Q: What does DFT-r2SCAN give for orthorhombic HfNiIr in Cmcm, no. 63?
A: The plasma frequency ω$_{p}$ is 4.36 eV, the square root of the mean-square Fermi velocity is 4.40 ×10⁵ m/s, the product of resistivity and mean free path is 12.2 ×10⁻¹⁶ Ω m², the min. plasma freq. is 4.25 eV, the maximum plasma frequency is 4.54 eV and the ρλ product along the best axis is 11.6 ×10⁻¹⁶ Ω m².

Task: estimate the DFT-r2SCAN result for tetragonal Ag$_{2}$RhIn in P4/mmm, no. 123.
Answer: reflectance at 450 nm 47 %, reflectance at 550 nm 46 %, reflectance at 633 nm 50 % and reflectance at 650 nm 52 %